DFT results

| Formula | Symmetry | System | Functional | Remark | Result |
|---|---|---|---|---|---|
| Fe5Ni4Si3 | Imm2 | Imm2 order with 50% unlike pairs | GGA-PBEsol | - | volume 11 Å³ per atom |
| Ga₂YB₂N₅ | No. 160 | - | HSE | - | computed smallest direct gap 2.550 eV; median energy of the optical transitions 8.451 eV |
| Ge₆H₁₆O₄P₂ | No. 2 | - | rVV10 | - | computed band gap 2.9 eV |
| C₂N₂Te₃ | No. 62 | - | r2SCAN0 | - | computed smallest direct gap 3.131 eV |
| Ge₂Si₂C | No. 44 | at a pressure of 8 GPa | GFN1-xTB (tight binding) | - | volume 17 Å³ per atom |
| PbSe₃ | No. 11 | - | LDA | doubtful: it includes the strain energy of another functional's geometry | energy of formation -0.1 eV per atom |
| Ag3Zn8 | C2/m | - | PET-OMat-S (machine-learned potential) | - | lowest optical phonon at the zone centre (negative if imaginary) 46.88 cm⁻¹ |
| Y₃Ni₂AuAl₃ | No. 189 | - | SevenNet-0 (machine-learned potential) | - | shear modulus (Hill average) 20.62 GPa; Young's modulus (Hill average) 57.35 GPa; elastic constant C11 112.2 GPa; elastic constant C12 69.23 GPa; elastic constant C13 80.53 GPa; elastic constant C33 100.9 GPa |